Q: What does binary-encounter-Bethe (BEB) theory on Hartree-Fock orbitals with an ωB97M-V threshold give for gaseous toluene (remark: not checked against measurements)?
A: The E(σ_max) for electron-impact ionization is 74 eV.

Task: estimate the r2SCAN result for the complex formed by nitrogen at the oxygen position and interstitial hydrogen (N_{O}–H_{i}) in wurtzite ZnO (P63mc, hexagonal) (net charge 0 e).
Answer: net atomic charge from Bader analysis for one O atom 3.7 Å from the center of the defect -1.27 e and net atomic charge from Bader analysis for one O atom 3.8 Å from the center of the defect -1.27 e

Q: What does r2SCAN+rVV10 give for MoF6 adsorbed on AlN(0001), with NH2 on three in four of the top Al atoms and NH3 on the rest (1.00 nm² cell) (remark: not checked against measurements; includes a surface proton's move; the polar slab has an unscreened field)?
A: The non-dissociative adsorption energy (negative if bound) is -1.55 eV.

Q: What does RPBE on r2SCAN geometries give for an extra Al atom in amorphous Ta50Si20N30 (relaxed from the largest voids, mean over sites) (remark: not checked against measurements; a learned potential made the glass)?
A: The incorporation energy with respect to bulk Al is 0.63 eV.

Task: estimate the r2SCAN result for an In atom (neighbours O at 2.08, 2.10, 2.20, 2.21, 2.26 and 2.38 Å; nearest metal Zn at 3.11 Å; 2.81 Å from the defect) at interstitial H (charge +1; as a hydroxyl; nearest metals Ga at 2.4 Å, In at 2.6 Å, In at 2.6 Å, Zn at 2.7 Å and In at 2.8 Å) in In-Ga-Zn oxide (amorphous, 3:1:2 metal atomic ratio) (remark: such values missed their lab check, which had only other elements; a learned potential made the glass).
Answer: C_Q(¹¹⁵In) 213 MHz and η (EFG) 0.27

Q: What does scalar-relativistic PBE0 give for a neutral He atom interacting with a neutral Sn atom in vacuum (lowest state found, head-on (180° c.m. scattering), c.m. energies) (remark: not checked against measurements)?
A: The closest-approach distance at 1000 eV is 0.2831 angstrom and the closest-approach distance at 3000 eV is 0.1605 angstrom.

Q: What does HSE06 ΔSCF on r2SCAN geometries give for a Ga atom (with a share of the trapped electrons; neighbours O at 1.85, 1.88 and 1.95 Å; nearest metal In at 2.53 Å; 1.6 Å from the defect) at an O vacancy holding one H (charge -1; as H on metal; the missing O was bonded to 1 In, 2 Ga and 1 Zn; nearest metals Ga at 1.6 Å, In at 1.8 Å, Ga at 2.1 Å, Zn at 2.6 Å and Zn at 3.6 Å) in amorphous In-Ga-Zn oxide (In:Ga:Zn = 1:2:1) (remark: not checked against measurements; a learned potential made the glass; metals trap two of the electrons, and in HSE06 such forms are almost never as stable as charge +1; without the cell's charged background, about 0.2 eV higher per unit of positive charge)?
A: The Ga 2p chemical shift in binding energy, referenced to the average of all Ga sites in the defect-free film is -1.00 eV.

Task: estimate the r2SCAN+rVV10 result for a surface Si atom (bonded to 4 C; 1.5 Å below the surface's top heavy atom; one of 8 alike) of bare 4H-SiC(11-20).
Answer: d_min(Si–C) 1.84 angstrom and maximum bond distance r_max(Si–C) 1.91 angstrom

Q: What does r2SCAN+rVV10 give for the reaction Si-O + HCl → Si-Cl + H-O of one molecule with one Si-O bond in porous carbon-doped oxide (SiCOH) with a methyl-to-silicon ratio of 2:3 (Si27C18O45H54 supercell) (one site picked for a low-lying TS, d(Si–O) = 1.63 Å, ∠Si–O–Si = 144°, attacked Si bound to 3 O + 1 C, leaving O to 2 Si) (remark: this method missed its lab check on reaction energies; the glass is a bond-switching model)?
A: The reaction Gibbs energy at 25 °C and 1 bar partial pressure of each gas is 0.47 eV, the reaction Gibbs energy at 400 °C and 1 bar partial pressure of each gas is 1.01 eV and the reaction Gibbs energy at 900 °C and 1 bar partial pressure of each gas is 1.67 eV.

Q: What does RPBE on rescaled r2SCAN geometries give for a suspended (001)-oriented film, 1.18 nm in thickness, of tetragonal NbAs (I41md, tetragonal) (8 atomic planes, different top and bottom terminations (top: Nb), ordered array of 8.3 N adatoms per nm² on the upper surface) (remark: this method missed its lab check on elements' work functions)?
A: The mean work function φ (upper and lower surfaces) is 5.69 eV.

Task: estimate the CCSD(T)//ωB97X-D3(BJ) result for the gas-phase dissociative electron attachment e⁻ + In(OH) → In + OH⁻ (remark: not checked against measurements).
Answer: 0 K thermochemical threshold energy 2.27 eV

Q: What does PBEsol on r2SCAN geometries give for interstitial O (4.1 Å into the electrode from the electrode's outer plane; nearest its centre are O at 0.0 Å, Al at 1.8 Å and Ti at 2.0 Å) in a stack of m-HfO2(001) between two Ti3AlC(001) contacts (remark: atoms' shifts narrowly missed their lab check; one small model of the interface; the stack's own moments are left out)?
A: The initial-state contribution to the defect-induced Al 2p binding-energy shift of an atom 1.8 Å from the defect's center is 0.41 eV, the average initial-state Ti 2p BE shift due to the defect for 2 atoms 2.0 Å from its center is 0.17 eV, the average initial-state Ti 2p BE shift due to the defect for 2 atoms 2.1 Å from its center is 0.23 eV, the initial-state contribution to the defect-induced Al 2p binding-energy shift of an atom 2.7 Å from the defect's center is 0.06 eV, the initial-state contribution to the defect-induced C 1s binding-energy shift of an atom 2.9 Å from the defect's center is 0.04 eV and the average initial-state C 1s BE shift due to the defect for 3 atoms 3.0 Å from its center is 0.05 eV.

Task: estimate the HSE06-D3(BJ)//r2SCAN+rVV10 result for the reaction Al* + 3 F* + 2 Zn(C2H5)2(g) → Al vacancy + AlF(C2H5)2(g) + 2 ZnF(C2H5)(g) at a top Al atom (originally bonded to 3 O and 3 F) on fluorine-passivated α-Al2O3(0001) with 15.3 fluorine atoms per nm² (in-plane supercell area: 1.37 nm2) (remark: r2SCAN+rVV10 missed its lab check on which materials etch).
Answer: overall ΔE per removed atom 5.91 eV

Q: What does r2SCAN give for a free-standing [110] NW (diameter 0.97 nm) of cubic Ir (Fm-3m, cubic) (periodic cell containing 14 atoms) (remark: magnetic here, unlike the bulk, perhaps spuriously; functionals differ widely on its moments)?
A: The electronic density of states at the Fermi energy, N(EF) is 1.13 states/(eV atom).

Task: estimate the HSE06 on r2SCAN geometries result for SiGe (F-43m) with B on 3.12% of the Ge sites (7.3×10²⁰ cm⁻³) (ordered alloy, periodic array of neutral dopants, at the undoped r2SCAN lattice, no spin-orbit coupling) (remark: not checked against measurements).
Answer: dopant-induced VB edge shift (host-core reference) 0.085 eV, Bloch character retained by the valence band edge 99 %, B character of the VBM 1.6 %, doping-induced conduction band edge shift (aligned at the host cores) 0.044 eV, conduction-band-edge spectral weight after doping 99 % and CBM weight on B 0.4 %

Task: estimate the harmonic transition-state theory on optB88-vdW//rev-vdW-DF2 result for the reaction Mo(CH2CHCH2)Cp(CO)2* → Mo(CH2CHCH2)Cp(CO)* + CO* on Mo(110) precovered with 2.9 CH2CHCH2 per nm² (periodic surface cell of 1.75 square nanometres) (remark: the same calculation in rev-vdW-DF2 missed its lab check on clean surfaces' barriers; the layer rearranges into a higher form than its reference, and a lower one may exist; the search may have missed a lower arrangement of the layer; only an estimate, as no saddle converged; may be too fast, as any rise to the separated fragments isn't counted).
Answer: log10 of the unblocked reaction probability per gas-surface encounter at 300 °C (no blocking by the layer) 0.0

Q: What does LAK on r2SCAN geometries give for a Zn atom (bonded to 4 O; 2.42 Å from the defect) at an O vacancy holding two H (charge +2; as one H on metal and a hydroxyl; the missing O was bonded to 1 Ga and 3 Zn; nearest metals Zn at 1.8 Å, Zn at 1.9 Å, Zn at 2.7 Å, Ga at 3.1 Å and In at 3.4 Å) in amorphous-phase InGaZnO4 (remark: such values missed their lab check; a learned potential made the glass)?
A: The ⁶⁷Zn quadrupole coupling constant (C_Q) is 14.6 MHz.

Task: estimate the optB88-vdW//rev-vdW-DF2 result for decomposition of adsorbed Al(CH3)Cl to adsorbed AlCl and adsorbed CH3 on the Cu(111) surface (remark: this method puts whole depositions too far uphill).
Answer: reaction energy for separately adsorbed reactants and products 0.59 eV

Q: What does LDA give for polar orthorhombic (Pca21) HfO2 with Mo on 6.25% of the cation sites and compensating vacancies on 3.12% of the cation sites (stress-free, one quasi-random Hf29Mo2O64 cell, uniform polarization reversal with oxygen crossing the cation planes, through Pbcm) (remark: not checked against measurements)?
A: The energy barrier to polarisation reversal, ΔEb is 150.0 meV per formula unit, the ΔE(reversed − initial), same dopant site occupancy is 3.8 meV per formula unit and the switched charge density along c divided by two (Ps) is 67.3 μC/cm2.

Task: estimate the PBE0-D3(BJ)//ωB97X-D3(BJ) result for the gas-phase electron–PH2Cl collision process yielding the PH2⁺ fragment ion, a neutral Cl atom and 2 free electrons (remark: not checked against measurements).
Answer: 0 K thermochemical threshold energy 13.30 eV

Q: What does B2GP-PLYP-D3(BJ)//ωB97X-D3(BJ) give for the MnO3⁻ + Cl dissociation channel of electron attachment to an isolated MnO3Cl molecule (remark: not checked against measurements; the double hybrid and the other functionals disagree)?
A: The 0 K thermochemical threshold energy is 1.00 eV.

Q: What does r2SCAN give for interstitial hydrogen (H_{i}) in β-Ga2O3 (lowest-energy configuration for each charge state) (remark: not checked against measurements)?
A: The defect relaxation volume in charge state +1 at EF = E_VBM is 2.7 Å³, the relaxation volume in charge state +1 with the Fermi level at the conduction band minimum is 9.9 Å³, the change in formation energy per unit tensile biaxial strain in the (001) plane for charge state +1 with the Fermi level at the valence band maximum is -31 meV/% and the rate of change of formation energy with axial tensile strain, stress applied along [100] only, charge +1, electron chemical potential at the valence band maximum is -12 meV/%.

Task: estimate the rev-vdW-DF2//r2SCAN+rVV10 result for the reaction Hf(NEtMe)4 → C12H31HfN4* + H* (by C-H scission; Hf(NEtMe)4 = tetrakis(ethylmethylamido)hafnium) at a full inhibitor layer of trimethoxy(propyl)silane (bound by Si(nPr)(OMe)3 → SiC5H13O2* + CH2O* + ½ H2; 2.0 per nm²), less one molecule per cell, on bare (110) face of tungsten (1.48 nm² periodic slab model) (remark: not checked against measurements; the reference layer relaxed to a lower form).
Answer: ΔE_rxn (separated reactants → adsorbed products) -1.28 eV

Task: estimate the PW6B95-D3(BJ)//ωB97X-D3(BJ) result for the product complex of the gas-phase reaction Zr(N(CH3)2)4 + cyclo[NHSiH2NHSiH2] → Zr(cyclo[NSiH2NHSiH2])(N(CH3)2)3 + HN(CH3)2 (singlet; second reactant: a molecular model of a silazane ring of two Si; surface modeled: silicon nitride) (remark: not checked against measurements; a structure keeps a stray imaginary mode).
Answer: H − H(separated reactants) at 298 K -99.0 kJ mol⁻¹

Task: estimate the r2SCAN+rVV10 result for the reaction OH* + pyrrole → NC4H4* + H2O on methylated a-SiO2 representing SiOCH, with surface densities of 2.8 nm⁻² for Si-CH3 and 1.4 nm⁻² for OH (1.45 nm² periodic slab model) (remark: one patch of a glass that a learned potential made; the slab may have a lower form).
Answer: net Bader charge of the reacting Si atom at the TS 3.34 e, net Bader charge of the reacting O atom at the TS -1.34 e, net Bader charge of the reacting N atom at the TS -1.47 e and net Bader charge of the reacting H atom at the TS 0.60 e

Task: estimate the scalar-relativistic Hartree-Fock result for a neutral Sn atom interacting with a neutral Ir atom in vacuum (lowest electronic state found, relative to the separated-atom limit) (remark: not checked against measurements; lacks spin-orbit coupling, which matters here).
Answer: potential energy of interaction with the atoms 1.1 Å apart 199.4 eV, potential energy of interaction with the atoms 1.2 Å apart 130.5 eV, potential energy of interaction with the atoms 1.3 Å apart 86.14 eV, potential energy of interaction with the atoms 1.4 Å apart 56.50 eV, potential energy of interaction with the atoms 1.5 Å apart 36.85 eV and potential energy of interaction with the atoms 1.6 Å apart 23.84 eV

Q: What does r2SCAN+rVV10 give for a loss peak (mostly the N-H stretch of weakly hydrogen-bonded NH bonded to two Si) in the infrared difference spectrum (after less before, reacting groups only, field normal to the surface, 20 cm-1 line width) of the step N-H* + SiMe2(NMe2)2 → N-SiMe2(NMe2)* + HNMe2 on β-Si3N4(0001) with NH2 and NH coverages of 6.0 and 6.0 nm⁻² (slab model with a cell area of 1.5 nm²) (remark: not checked against measurements; the product may have lower forms)?
A: The IR band strength lost per cell, taken as that of one line with the same peak amplitude is 11 km/mol.

Task: estimate the ωB97M-V//ωB97X-D3(BJ) result for the gas-phase dissociation MeN=CH2⁺ → CH3NCH⁺ + H (parent molecule: N-methylmethanimine) (remark: not checked against measurements).
Answer: dissociation energy at 0 K 1.37 eV

Q: What does a collision-limit estimate on ωB97M(2)//PBE0-D3(BJ) give for the gas-phase reaction ScCl2(NiPr2) → ScCl2 + NiPr2 (remark: not checked against measurements)?
A: The upper-limit estimate of log10(k∞ / s⁻¹) at T = 200 °C is -23.6, the upper-limit estimate of log10(k∞ / s⁻¹) at T = 300 °C is -16.1 and the upper-limit estimate of log10(k∞ / s⁻¹) at T = 400 °C is -10.7.

Q: What does r2SCAN + SOC give for hexagonal Zr6CoAs2 (P-62m, hexagonal) (r2SCAN-optimized geometry)?
A: The Sharvin conductance per unit area through the (0001) plane is 0.770 ×10¹⁵ S/m², the Sharvin conductance per unit area through the (10-10) plane is 0.276 ×10¹⁵ S/m², the Sharvin conductance per unit area through the (11-20) plane is 0.278 ×10¹⁵ S/m² and the Sharvin conductance per unit area through the (10-11) plane is 0.689 ×10¹⁵ S/m².

Task: estimate the r2SCAN result for the complex formed by titanium at the hafnium position and interstitial hydrogen (Ti_{Hf}–H_{i}) in monoclinic HfO2 (P21/c, monoclinic) (lowest-energy configuration for each charge state) (remark: the supercell may bias an open shell's anisotropy; not checked against measurements).
Answer: biaxial strain coefficient of the formation energy, (001) plane, tensile strain positive, charge state q = 0 -3 meV/% and slope of defect formation energy vs. axial tensile strain, uniaxial stress in the [100] direction, q = 0 -11 meV/%

Task: estimate the r2SCAN+rVV10 on rev-vdW-DF2 geometries result for an ordered monolayer of the thiol C11H24S (R-SH → RS* + ½ H2, R = undecyl) on Au(111) (clean surface) (4.58 molecules/nm², 1 per cell) (remark: this kind of calculation missed its lab check; without the metal adatoms that real thiolates bind; such changes were mostly too negative; without the herringbone reconstruction).
Answer: work function change upon coating -1.40 eV